DFT results

Within MEAM (force field), NiCu4 (R-3m) (-2.4% uniaxial strain along [0001]) is found to have an energy relative to the unstrained cell of 4.844 meV/atom and a uniaxial stress, positive in tension of -5.534 GPa. Within PET-MAD-S 1.6 (machine-learned potential), a 2D slab of In8Te4Se3S (+1.5% equibiaxial in-plane strain) is found to have an energy relative to the unstrained cell of 3.146 meV/atom and a mean in-plane stress, positive in tension of 0.871 N/m. Within BLYP+D3, zinc telluride (ZnTe) (+1.2% (001) biaxial strain) is found to have an energy relative to the unstrained cell of 1.404 meV/atom and a mean in-plane stress, positive in tension of 0.624 GPa. Within GGA-PBEsol, orthorhombic ordered Si0.5Ge0.5 (Pmma) (-2% (100) biaxial strain) is found to have an energy relative to the unstrained cell of 10.38 meV/atom. Within CHGNet 0.3.0 (machine-learned potential), pre-perovskite lead titanium oxide (I4/m) (+3% (001) biaxial strain) is found to have an energy relative to the unstrained cell of 4.210 meV/atom and a mean in-plane stress, positive in tension of 1.375 GPa. Within GGA-PBEsol, rhombohedral Ga8P3NAs4 (R3m) (+0.75% (0001) biaxial strain) is found to have an energy relative to the unstrained cell of 1.247 meV/atom and a mean in-plane stress, positive in tension of 1.313 GPa. Mn6GaAl (Cmmm) (+1.6% biaxial strain in the (001) plane) was studied in PET-OMat-S (machine-learned potential), where its energy relative to the unstrained cell equals 4.177 meV/atom and its mean in-plane stress, positive in tension equals 3.536 GPa. tetragonal ordered W0.75Mo0.25O3 (P4) (-2.4% (100) biaxial strain) was studied in PET-MAD-S 1.6 (machine-learned potential), where its energy relative to the unstrained cell equals 8.580 meV/atom and its mean in-plane stress, positive in tension equals -4.333 GPa. tetragonal Cd2ZnN2 (I4/mmm) (+1.5% uniaxial strain parallel to [110]) was studied in PET-OMAD-S (machine-learned potential), where its energy relative to the unstrained cell equals 0.826 meV/atom and its uniaxial stress, positive in tension equals 1.179 GPa. Within r²SCAN, YTaAg3Ga3 (P-4m2) (+1% biaxial strain in the (110) plane) is found to have an energy relative to the unstrained cell of 1.799 meV/atom and a mean in-plane stress, positive in tension of 1.541 GPa. Within PET-OMat-S (machine-learned potential), orthorhombic Re3Co5 (Pmm2) ((010) in-plane biaxial strain of +2.4%, no out-of-plane cell relaxation) is found to have an energy relative to the unstrained cell of 23.70 meV/atom and a mean in-plane stress, positive in tension of 11.96 GPa. Within MACE-MPA-0 (machine-learned potential), Bi2RuFeO6 (R3) (+1.6% uniaxial strain along [0001], other dimensions held) is found to have an energy relative to the unstrained cell of 1.228 meV/atom and a uniaxial stress, positive in tension of 1.827 GPa. C11b Hf2Cu (-0.8% (001) biaxial strain) was studied in SevenNet-l3i5 (machine-learned potential), where its energy relative to the unstrained cell equals 0.937 meV/atom and its mean in-plane stress, positive in tension equals -1.012 GPa. ferroelectric lithium metatantalate (+1% uniaxial strain parallel to [11-20]) was studied in PET-MAD-S 1.6 (machine-learned potential), where its energy relative to the unstrained cell equals 0.648 meV/atom and its uniaxial stress, positive in tension equals 2.013 GPa. rock-salt SnS (Fm-3m) (+2% biaxial strain in the (001) plane, other dimensions held) was studied in SevenNet-l3i5 (machine-learned potential), where its energy relative to the unstrained cell equals 8.684 meV/atom and its mean in-plane stress, positive in tension equals 2.641 GPa. monoclinic Ge2Si (C2/m) (-0.5% (001) biaxial strain) was studied in GGA-PBEsol, where its energy relative to the unstrained cell equals 0.572 meV/atom and its mean in-plane stress, positive in tension equals -0.809 GPa.